Task: estimate the PBEsol on HSE06 geometries result for a nearest-neighbor Si_Hf–Sr_Hf pair in monoclinic HfO2 (charge -1, spin 1/2, about C1 symmetry, nucleus: Hf with 7 O at 1.99 to 2.27 Å, 2.16 Å from the atom with the most spin) (remark: this charge is never the stable one; the isotropic part lacks core polarization).
Answer: ¹⁷⁷Hf Fermi contact hyperfine interaction -14.2 MHz and axial part (A∥ − A_iso)/2 of the ¹⁷⁷Hf hyperfine tensor -0.54 MHz

Q: What does PBEsol on HSE06 geometries give for a nearest-neighbor Sr_Hf–V_O pair in ordered Hf0.5Zr0.5O2 (Pc) (polar orthorhombic phase, Hf and Zr in alternate (001) planes, charge +1, spin 1/2, on the O site with 2 Hf and 1 Zr at a mean 2.11 Å, about C1 symmetry, nucleus: Hf with 7 O at 2.09 to 2.23 Å, 3.81 Å from the atom with the most spin) (remark: this charge is never the stable one; the isotropic part lacks core polarization)?
A: The ¹⁷⁷Hf Fermi contact hyperfine interaction is -11.1 MHz and the axial part (A∥ − A_iso)/2 of the ¹⁷⁷Hf hyperfine tensor is 1.19 MHz.